First-principles data

Ba16Sr7PtU8O48 (I4/mmm), element: O, hole: whole
functional: r2SCAN, with a whole hole
O K-edge energy at the first inflection point (full core hole): 530.3 eV
photon energy of the first O K-edge NEXAFS peak (FCH): 532.7 eV
cross-section σ at the first oxygen K-edge NEXAFS peak with a full 1s hole: 1.025 Mb
O K-edge XAS energy at maximum intensity, E_max (FCH): 532.7 eV